{"compound": "amorphous C58Si42 at 2.608 g/cm³", "method": "r2SCAN+rVV10", "remark": "a learned potential made the glass; this method failed its lab check; its conductivities tend to be low", "Allen-Feldman thermal conductivity at 300 K [W/(m K)]": 1.22, "thermal diffusivity at 300 K [mm²/s]": 0.608}
{"compound": "amorphous SiPCaYOx (Si:P:Ca:Y = 65:15:10:10)", "method": "r2SCAN+rVV10", "remark": "a learned potential made the glass; this method failed its lab check; its conductivities tend to be low", "Allen-Feldman thermal conductivity at 300 K [W/(m K)]": 0.750, "thermal diffusivity at 300 K [mm²/s]": 0.418}